DFT results

diffusion of H along the fcc Rh Σ5 (310)[001] symmetric tilt GB by PBEsol (remark: the same calculation in r2SCAN missed its lab check) → interstitial H migration energy along [001] 0.18 eV, interstitial H migration energy along [1$\bar{3}$0] 0.11 eV